DFT results

AlIn3Ga2As6 (P1, no. 1) | GGA-PBEsol | average distance between Al and its 4 nearest neighbours: 2.475 Å